Computed values

[PBE0-D3(BJ)//ωB97X-D3(BJ)] gas-phase dissociation tBuBr → CH3CBrCH3 + CH3, parent molecule: tert-butyl bromide (remark: not checked against measurements): 0 K bond dissociation energy = 3.54 eV
[r²SCAN-D4//ωB97X-D3(BJ)] splitting of a free FeI₃ molecule into neutral FeI₂ and I fragments (remark: not checked against measurements): 0 K bond dissociation energy = 1.91 eV
[B2GP-PLYP-D3(BJ)//ωB97X-D3(BJ)] gas-phase dissociation Rh(cod) → Rh + cod, cod: 1,5-cyclooctadiene (remark: not checked against measurements; a ground state's spin is unsure; an atom's spin-orbit lowering may be too small): 0 K bond dissociation energy = 3.12 eV
[ωB97M-V//ωB97X-D3(BJ)] gas-phase dissociation AlBr3(py) → AlBr3 + pyridine, py: pyridine (remark: not checked against measurements): 0 K bond dissociation energy = 1.71 eV
[ωB97M-V//ωB97X-D3(BJ)] gas-phase dissociation InMe2(OCH2CF3) → InMe2 + OCH2CF3 (remark: not checked against measurements): 0 K bond dissociation energy = 3.72 eV
[ωB97M-V//ωB97X-D3(BJ)] gas-phase dissociation (SiMe2OMe)2O → CH3Si(O)(CH3)OSi(CH3)2OCH3 + CH3, parent molecule: 1,3-dimethoxytetramethyldisiloxane (remark: not checked against measurements): 0 K bond dissociation energy = 3.98 eV
[PBE0-D3(BJ)//ωB97X-D3(BJ)] the gas-phase dissociation TaClBr3 → TaClBr2 + Br (remark: not checked against measurements; a ground state's spin is unsure): 0 K bond dissociation energy = 3.83 eV
[CCSD(T)//ωB97X-D3(BJ)] gas-phase dissociation InH(OiPr) → InH + OiPr (remark: not checked against measurements): 0 K bond dissociation energy = 1.94 eV